Computed values

At the rVV10 level, SbBO3 (P-1) shows a hole mass (harmonic mean over directions) of 1.429 m_e.
According to DFT (r2SCAN), InAl4Sb5 (Imm2) has a hole mass (harmonic mean over directions) of 0.201 m_e and a median energy of the optical transitions of 3.812 eV.
At the revTPSS level, half-Heusler NbCoGe (remark: doubtful) shows a hole mass (harmonic mean over directions) of 0.595 m_e.
At the DFT (LDA) level, AuAlClBr3 (P1) shows a hole mass (harmonic mean over directions) of 1.075 m_e.
According to r²SCAN+D3(BJ)-ATM, Ag2In2GeO6 (C2/m) has a hole mass (harmonic mean over directions) of 1.639 m_e.
According to r²SCAN+D3(BJ), Hg4SeS3 (Pm) has a hole mass (harmonic mean over directions) of 0.785 m_e, a shear modulus (Hill average) of 10.55 GPa, a Young's modulus (Hill average) of 27.58 GPa and a Poisson's ratio (Hill average) of 0.308.
At the vdW-DF3-opt1 level, Cs4AsP5 (Cm) shows a hole mass (harmonic mean over directions) of 0.673 m_e.
At the optB88-vdW level, BaAgI3 (C2/m) shows a hole mass (harmonic mean over directions) of 0.661 m_e.
According to DFT (PBEsol), Zn4In2AsPN8 (Pm) (remark: doubtful) has a hole mass (harmonic mean over directions) of 1.010 m_e.
At the DFT (r2SCAN) level, K4Pd2H6BrCl (Imm2) (remark: doubtful) shows a hole mass (harmonic mean over directions) of 1.037 m_e.
At the DFT (PBEsol) level, Cs2ZrCl4Br2 (C2/m) (remark: doubtful) shows a hole mass (harmonic mean over directions) of 2.988 m_e.
At the DFT (r2SCAN) level, Mg3SeTe2 (Cc) (remark: doubtful) shows a hole mass (harmonic mean over directions) of 0.647 m_e.
At the DFT (r2SCAN) level, CaNb2O6 (C2/m) (remark: doubtful) shows a hole mass (harmonic mean over directions) of 1.507 m_e.
At the r²SCAN+D3(BJ) level, a 2D slab of Hf2SnS6 (P-31m) (N = 2 layers) shows a hole mass (harmonic mean over directions) of 0.330 m_e.
At the DFT (r2SCAN) level, Ba2S5O (C2) (remark: doubtful: it relaxed to a cell whose proportions differ from the given one's by over 8%) shows a hole mass (harmonic mean over directions) of 0.903 m_e and an energy of mixing from BaO3 and BaS3 in the Aea2 structure of 93.49 meV/atom.
According to HSE06+D3(BJ), ScOBr (Pmmn) (remark: doubtful) has a hole mass (harmonic mean over directions) of 1.514 m_e.
At the DFT (PBEsol) level, Mg2ZnV2O8 (C2/m) shows a hole mass (harmonic mean over directions) of 1.558 m_e, a shear modulus (Hill average) of 58.85 GPa, a Young's modulus (Hill average) of 152.2 GPa, a highest zone-centre vibration of the computed cell of 855.7 cm⁻¹, an energy of mixing from Mg3V2O8 and Zn3V2O8 in the R-3m structure of -2.232 meV/atom and a Poisson's ratio (Hill average) of 0.293.
At the rev-vdW-DF2 level, AlIn4GaSe6 (Cm) shows a hole mass (harmonic mean over directions) of 0.151 m_e and an energy of mixing from In5GaSe6 and Al5GaSe6 in the Cm structure of -0.452 meV/atom.
At the GLLB-SC level, a 2D slab of Sn3S4Se2 (C2/m) (N = 2 layers) shows a hole mass (harmonic mean over directions) of 0.404 m_e.
At the DFT (PBEsol) level, LaGaAl2O6 (P-1) (remark: doubtful) shows a hole mass (harmonic mean over directions) of 1.232 m_e.
At the r²SCAN+D3(BJ)+SOC level, MoSSe (R3m) shows a hole mass (harmonic mean over directions) of 0.861 m_e.
According to DFT (PBEsol), Zr4Fe2Pt2SbAs3 (C2) has a hole mass (harmonic mean over directions) of 1.123 m_e and an energy of mixing from Zr2FePtSb2 and Zr2FePtAs2 in the I-42d structure of 16.25 meV/atom.
According to r²SCAN+D3(BJ), Sc4TeSe3Cl4 (Fmm2) (remark: doubtful) has a hole mass (harmonic mean over directions) of 0.506 m_e.
According to DFT (r2SCAN), CaLaAgSe3 (P2_1/m) (remark: doubtful) has a hole mass (harmonic mean over directions) of 0.907 m_e.